Simulation summary

PET-OMAD-S+D3(BJ) (machine-learned potential) run on Na3LiInVO6 in P1, No. 1 (remark: doubtful: the cell and its end members may not have kept one structure) finished: energy of mixing from Li4InVO6 and Na4InVO6 in the Cm structure = 34.84 meV/atom
PET-OMAD-S+D3(BJ) (machine-learned potential) run on Na2Li2InVO6 in Cm, No. 8 (remark: doubtful: the cell and its end members may not have kept one structure) finished: energy of mixing from Li4InVO6 and Na4InVO6 in the Cm structure = 76.22 meV/atom